{"formula": "BiAsSe3", "sg": "R3m", "case": "sheet, 3 layers", "xc": "vdW-DF-C09", "VBM depth below vacuum [eV]": 5.4}
{"formula": "CoPt3Cu3", "sg": "No. 160", "case": "(11-20)-oriented surface, t_film = 4.0 Å", "xc": "LDA", "remark": "doubtful: it includes the strain energy of another functional's geometry", "surface energy γ [J m-2]": 2.7}
{"formula": "Ag4CuIn", "sg": "No. 8", "xc": "r2SCAN+D3(BJ)", "electronic DOS in a window of about ±0.4 eV centered on the Fermi energy [states/eV per atom]": 0.263}
{"formula": "LaSnSe", "sg": "No. 129", "case": "(100)-oriented surface, t_film = 16.7 Å", "xc": "BEEF-vdW", "remark": "doubtful", "electronic DOS in a window of about ±0.2 eV centered on the Fermi energy [states/eV per atom]": 0.459}
{"formula": "MgLa2Al", "sg": "No. 225", "case": "(110)-oriented surface, t_film = 8.1 Å", "xc": "HSE06", "vacuum work function [eV]": 3.3}
{"formula": "ordered Ba0.5Sr0.5Fe2Se4", "sg": "No. 83", "xc": "HSE06", "remark": "not the ground state", "computed energy band gap [eV]": 0.0}
{"formula": "KRhTe2", "sg": "R3m", "case": "Pt substituting for Rh, 1 in 7", "xc": "r2SCAN+rVV10", "substitution energy [eV]": 0.7}
{"formula": "RuBiAs", "sg": "P21/c", "xc": "r2SCAN+SOC", "electronic DOS in a window of about ±0.4 eV centered on the Fermi energy [states/eV per atom]": 0.602}
{"formula": "CrMn2Pt", "sg": "No. 123", "case": "Cu substituting for Mn (CuMn), 25% Cu doping", "xc": "PBEsol", "remark": "doubtful", "a [Å]": 3.760, "lattice parameter c [Å]": 3.614, "average bond length at the dopant site (12 nearest neighbors) [Å]": 2.625, "relative variation of the volume per atom [%]": 3.596}
{"formula": "TiNbRu2", "sg": "No. 123", "case": "(110)-oriented surface, t_film = 6.5 Å", "xc": "HSE06", "vacuum work function [eV]": 4.6}
{"formula": "Cs2InCrI6", "sg": "No. 225", "xc": "PBEsol", "remark": "not the ground state", "magnetic moment [μB per atom]": 0.3}
{"formula": "hafnium disulphide", "sg": "No. 227", "case": "(001)-oriented surface, t_film = 7.7 Å", "xc": "LDA", "electron affinity [eV]": 5.3}
{"formula": "MoRu2", "sg": "No. 194", "xc": "r2SCAN", "electronic DOS in a window of about ±0.2 eV centered on the Fermi energy [states/eV per atom]": 0.910}
{"formula": "Ti2TaCo3", "sg": "No. 123", "case": "(101)-oriented surface, t_film = 8.2 Å", "xc": "HSE06", "remark": "doubtful: it includes the strain energy of another functional's geometry", "surface energy γ [J m-2]": 2.5}
{"formula": "PdAg3", "sg": "No. 59", "xc": "optB86b-vdW", "remark": "doubtful: it includes the strain energy of another functional's geometry", "formation energy from the elements [eV atom⁻¹]": 0.0}
{"formula": "Ca5Ga2N4", "sg": "No. 14", "case": "Sc substituting for Ca (ScCa) (site 3 of 3), 1 of 20 replaced", "xc": "vdW-DF2", "remark": "doubtful: it includes the strain energy of another functional's geometry", "substitution energy [eV]": -0.9}
{"formula": "Fe2IrRh3Pt3", "sg": "Cm", "xc": "LDA", "remark": "not the ground state; doubtful: it includes the strain energy of another functional's geometry", "formation energy from the elements [eV atom⁻¹]": 0.0}
{"formula": "PrGeSi", "sg": "No. 74", "xc": "PBEsol", "remark": "doubtful", "a [Å]": 4.046, "lattice parameter c [Å]": 14.89}
{"formula": "CsCl-type RuSi", "sg": "Pm-3m", "case": "Fe substituting for Si, 1 in 16", "xc": "r2SCAN+rVV10", "electronic DOS in a window of about ±0.4 eV centered on the Fermi energy [states/eV per atom]": 0.171, "spin polarization near the Fermi level [%]": -6.71, "total magnetization of the cell [μ_B]": 4.287, "maximum spin magnetic moment on a single atom [μ_B]": 3.344}
{"formula": "Si5CGe4", "sg": "Cm", "xc": "PBEsol", "electronic DOS in a window of about ±0.4 eV centered on the Fermi energy [states/eV per atom]": 0.071}
{"formula": "FeIrPt6", "sg": "No. 139", "case": "(100)-oriented surface, t_film = 3.9 Å", "xc": "PBEsol+DMFT", "largest long-lived d-shell local moment in the paramagnetic state [μ_B]": 2.860, "instantaneous d-shell moment (maximum over sites) [μ_B]": 3.016}
{"formula": "V3PtN", "sg": "No. 12", "xc": "r2SCAN+SOC", "electronic DOS in a window of about ±0.2 eV centered on the Fermi energy [states/eV per atom]": 0.807}
{"formula": "YCuIn", "sg": "No. 189", "xc": "r2SCAN", "average volume per atom [Å3/atom]": 21}
{"formula": "VB2F8", "sg": "No. 12", "case": "neutral B interstitial (B_i), cell size N_atoms = 33", "xc": "r2SCAN+D3(BJ)", "max. displacement of host atoms [Å]": 1.516}
{"formula": "α-GeSe", "sg": "Pnma", "xc": "evGW0@r2SCAN", "computed width of the largest electronic gap close to E_F [eV]": 1.273, "computed ε(lowest unoccupied) − ε(highest occupied) [eV]": 1.273, "expt.": "band gap 1.1 eV (orthorhombic, indirect)"}
{"formula": "Ni7As2Te", "sg": "No. 139", "case": "(100)-oriented surface, t_film = 7.6 Å", "xc": "PET-OMat-S (machine-learned potential)", "surface energy γ [J m-2]": 0.8}
{"formula": "ScNb2B4", "sg": "Immm", "case": "(100) surface, 7.8 Å film", "xc": "HSE06", "computed energy band gap [eV]": 0.0}
{"formula": "ZnAlAsSe", "sg": "No. 160", "case": "(11-20)-oriented surface, t_film = 8.0 Å", "xc": "r2SCAN", "VBM depth below vacuum [eV]": 5.9}
{"formula": "MgScIr2Ga2", "case": "(11-20) thin film, roughly 9 Å in thickness, outermost Ga sites occupied by In", "xc": "HSE06", "remark": "doubtful", "electronic DOS in a window of about ±0.2 eV centered on the Fermi energy [states/eV per atom]": 0.262}
{"formula": "TaAlB", "sg": "No. 63", "case": "(001)-oriented surface, t_film = 4.6 Å", "xc": "HSE06", "vacuum work function [eV]": 4.2}
{"formula": "RhNiP", "sg": "P4/nmm", "case": "Al substituting for Ni, 1 in 8", "xc": "PBEsol+DMFT", "largest long-lived d-shell local moment in the paramagnetic state [μ_B]": 0.050, "instantaneous d-shell moment (maximum over sites) [μ_B]": 1.205}
{"formula": "La2Ir2Ni", "sg": "No. 12", "xc": "r2SCAN-L", "electronic DOS in a window of about ±0.4 eV centered on the Fermi energy [states/eV per atom]": 0.640}